Mg2HfPb in P4/mmm (+4.5% shear strain between [100] and [001]) was studied in PET-OMAD-S (machine-learned potential), where its strain energy equals 5.656 meV atom⁻¹ and its stress in shear equals 1.828 GPa.
V3W5 in Im-3m (+2.4% uniaxial strain along [111]) was studied in r²SCAN (remark: doubtful), where its strain energy equals 5.919 meV atom⁻¹.
trigonal BaPbAu<sub>2</sub>As<sub>2</sub> in #164 (+1.6% biaxial strain in the (11-20) plane, other dimensions held) was studied in PET-OMAD-S (machine-learned potential), where its strain energy equals 5.150 meV atom⁻¹ and its direction-averaged in-plane stress σ<sub>ip</sub> (positive for tension) equals 2.022 GPa.
EuZnSbF in P4/nmm (+0.75% shear strain between [001] and [100]) was studied in SevenNet-0 (machine-learned potential), where its strain energy equals 0.049 meV atom⁻¹ and its stress in shear equals 0.096 GPa.
tetragonal Ti<sub>7</sub>Bi in #139 (+3% biaxial strain in the (110) plane) was studied in PBEsol, where its strain energy equals 22.14 meV atom⁻¹ and its direction-averaged in-plane stress σ<sub>ip</sub> (positive for tension) equals 6.557 GPa.
triclinic C<sub>6</sub>H<sub>2</sub>B<sub>2</sub>Cl<sub>2</sub>Se<sub>4</sub> in #2 (-2% biaxial strain in the (001) plane) was studied in rVV10, where its strain energy equals 0.563 meV atom⁻¹ and its direction-averaged in-plane stress σ<sub>ip</sub> (positive for tension) equals -0.248 GPa.
Within PBEsol, tetragonal W<sub>3</sub>Si<sub>2</sub> in #127 (-2% biaxial strain in the (001) plane) (remark: doubtful) is found to have a strain energy of 11.89 meV atom⁻¹.
Within HSEsol, orthorhombic ordered Cd<sub>0.2</sub>Hg<sub>0.8</sub>Se<sub>0.6</sub>S<sub>0.2</sub>Te<sub>0.2</sub> in #20 (-2% biaxial strain in the (010) plane) is found to have a strain energy of 3.332 meV atom⁻¹ and a direction-averaged in-plane stress σ<sub>ip</sub> (positive for tension) of -0.942 GPa.
Within HISS, hexagonal CaRh<sub>3</sub>Ge<sub>2</sub> in #191 (-1% uniaxial strain along [0001]) is found to have a strain energy of 1.057 meV atom⁻¹ and a uniaxial stress (tension positive) of -2.187 GPa.
rhombohedral ordered Mg<sub>0.6</sub>Hg<sub>0.4</sub>S<sub>0.2</sub>Te<sub>0.8</sub> in #160 (+3% uniaxial strain along [1-100], other dimensions held) was studied in r²SCAN, where its strain energy equals 5.650 meV atom⁻¹ and its uniaxial stress (tension positive) equals 1.837 GPa.
Within mBEEF, trigonal In<sub>6</sub>N<sub>4</sub>PAs in #156 (+2% biaxial strain in the (0001) plane, other dimensions held) (remark: doubtful) is found to have a strain energy of 8.482 meV atom⁻¹.
monoclinic BaCa<sub>5</sub>O<sub>6</sub> in #12 (+3% biaxial strain in the (001) plane, other dimensions held) was studied in PBEsol (remark: doubtful: two programs disagree under PBEsol), where its strain energy equals 18.53 meV atom⁻¹.
orthorhombic NiVO<sub>4</sub> in #74 (+2.4% biaxial strain in the (001) plane) was studied in PBEsol (remark: doubtful), where its strain energy equals 16.09 meV atom⁻¹ and its direction-averaged in-plane stress σ<sub>ip</sub> (positive for tension) equals 11.45 GPa.
post-perovskite Fe<sub>2</sub>O<sub>3</sub> in #63 (+2.4% biaxial strain in the (010) plane) was studied in r²SCAN (remark: doubtful), where its strain energy equals 11.04 meV atom⁻¹.
tetragonal V<sub>5</sub>Te<sub>4</sub> in #87 (+2.25% shear strain between [001] and [110]) was studied in PET-OMat-S (machine-learned potential), where its strain energy equals -4.053 meV atom⁻¹ and its stress in shear equals 0.769 GPa.
VCo6Ge in P4/mmm (-1.5% biaxial strain in the (001) plane) was studied in PET-OMat-S (machine-learned potential), where its strain energy equals 3.292 meV atom⁻¹ and its direction-averaged in-plane stress σ<sub>ip</sub> (positive for tension) equals -3.241 GPa.